Simulation summary

* R-Nb$_2$O$_5$ (No. 12), P$_{\mathrm{O}}$ defect (next to 3 Nb), 1 out of 30: r2SCAN+rVV10 net spin moment of the cell 1 μB, largest spin moment on one atom 0.519 μB